Calculated properties

Ni3AgSn3 in Cm was studied in r²SCAN+rVV10, where its ΔE_f equals -0.1 eV atom⁻¹.

Within PET-OMat-S (machine-learned potential), cubic MgBe3Se4 in P-43m (+1.5% biaxial strain in the (001) plane) is found to have a strain energy per atom of 2.722 meV atom⁻¹ and a mean biaxial stress (tension positive) of 1.450 GPa.

Ti3B2O in C2/m was studied in DFT (r2SCAN), where its mean atomic volume equals 11 Å^3/atom.

Within DFT (r2SCAN), Ti5Cu4Pt in P4/mmm is found to have an electronic DOS in a window of about ±0.2 eV centered on the Fermi energy of 0.716 states/eV per atom, a spin polarization near the Fermi level of 2.62 % and a highest spin moment of any atom of 0.712 Bohr magnetons.

trigonal InBNSb in P3m1 was studied in SevenNet-0 (machine-learned potential) (remark: doubtful: it relaxed to a cell whose proportions differ from the given one's by over 8%; without LO-TO splitting), where its highest phonon wavenumber at q = 0 (without LO–TO splitting) equals 1428 cm⁻¹.

rhombohedral Ge3Si3N8 in R3 (+0.75% biaxial strain in the (0001) plane) was studied in DFT (PBEsol), where its mean atomic volume equals 11 Å^3/atom.

double perovskite tricalcium tungstate (-1.2% uniaxial strain along [100]) was studied in hybrid DFT (HSE06), where its threshold energy for strong absorption (10 per micrometer) equals 5.057 eV, its reflectance at 589 nm equals 12.00 %, its real part of the complex refractive index at 589 nm equals 2.060, its extinction coefficient at 589 nm equals 0.000, its real part of the complex refractive index at 193 nm equals 1.841 and its extinction coefficient at 193 nm equals 1.579.

Within rev-vdW-DF2, monoclinic K2AsGeH in P2_1/m is found to have a mean atomic volume of 26 Å^3/atom.

Within DFT-LDA, tetragonal PbGeP2 in I-42d is found to have a mean atomic volume of 22 Å^3/atom.

Within r²SCAN+SOC, tetragonal Pd2CuSn in P4/mmm (at 4 GPa) is found to have a calculated energy gap of 0.0 eV.

Mg4ZnSe5 in R-3m was studied in hybrid DFT (HSE06), where its calculated energy gap equals 1.8 eV.

Hg3Zn5S5Se3 in P3m1 was studied in Stillinger-Weber (force field), where its elastic stiffness coefficient c44 equals 24.97 GPa, its Poisson's ratio ν_H in the Hill approximation equals 0.343, its longitudinal acoustic velocity (polycrystalline average) equals 4.287 km s⁻¹, its polycrystalline shear wave velocity equals 2.098 km s⁻¹ and its θ_D from elastic constants equals 247.6 K.

Within DFT (r2SCAN), monoclinic Au3AsSSe3 in Cm is found to have an electronic DOS in a window of about ±0.2 eV centered on the Fermi energy of 0.405 states/eV per atom.

cubic Au7Al in Fm-3m was studied in r²SCAN+SOC, where its electronic DOS in a window of about ±0.2 eV centered on the Fermi energy equals 0.292 states/eV per atom.

Within MACE-MPA-0 (machine-learned potential), tetragonal Ba6Bi3Se2 in I4/mmm is found to have a lowest Γ-point phonon frequency excluding acoustic modes (imaginary reported as negative) of -30.71 cm⁻¹.

orthorhombic AgGaSnSe4 in Imma was studied in AM05 (remark: doubtful: it includes the strain energy of another functional's geometry), where its ΔE_f equals -0.3 eV atom⁻¹.